Simulation summary

formula	space group	method	volume [Å³ per atom]
monoclinic C$_{12}$H$_{22}$CaO$_{14}$	No. 5	r²SCAN+rVV10	8.1
francisite-type BiCu$_{3}$IO$_{8}$Se$_{2}$	-	r²SCAN+U+rVV10	15.1
tetragonal intermetallic Mn$_{3}$Ni$_{12}$Ga	No. 123	r2SCAN	11.1
orthorhombic lanthanum tin sulfide La$_{3}$SnS$_{6}$	No. 36	r²SCAN+rVV10	26.5